According to r2SCAN, orthorhombic Al3Ga3As2Sb4 (C222) has a mass density of 5.872 g/cm3, an average nearest-neighbor distance ⟨dNN⟩ of 2.702 Å, an a-axis lattice constant of 3.102 Å, a b-axis lattice constant of 22.49 Å, a unit-cell parameter c of 7.518 Å and an average distance from Al to its 6 nearest neighbors of 2.849 Å.